Calculated properties

the third intermediate in the aqueous cleavage of the Ta-O bond of TaO(OH)2-OTaO(OH)2 (a cluster model of Ta2O5) by H3PO4, 4 further explicit waters, etchant at 1 mol/L, a path on which the metal first binds the new group; at this point: with the bond whole and a new group other than water on the metal; B3LYP-D4/C-PCM; tantalum–oxygen separation along the bond to the leaving group: 2.128 angstrom
the gas-phase protolysis TaCl5 + CH3CH2OH → Ta(CH3CH2O)Cl4 + HCl; ωB97X-D3(BJ); Ta–O internuclear separation for the new bond in the first-listed product: 1.82 angstrom; Mayer bond order (MBO) of the newly formed Ta–O bond in the first product: 1.31; Hirshfeld atomic charge of tantalum in product 1: 0.67 e; interatomic distance R(H-Cl) of the newly created bond in the second product: 1.28 angstrom; MBO(H–Cl) for the new bond in the second product: 0.99